Simulation summary

When NASICON-type RbTi2(PO4)3 is calculated with rVV10, the incompressibility is 116 GPa. When it is measured, the bulk modulus is 104 GPa (R-3c, single crystal, high-pressure single-crystal XRD).

We ran LDA on Y2Mo4O15 (space group P2_1/c) and found that its enthalpy of formation is -2.68 eV per atom.

We ran PBEsol on zircon-type YbPO4 and found that its spin magnetic moment μS on the ytterbium atom is 0.82 μB.

When C15 GdFe2 (space group Fd-3m) is calculated with LDA, the spin magnetic moment μS on the gadolinium atom is 7.09 μB and the spin magnetic moment μS on the iron atom is 1.53 μB.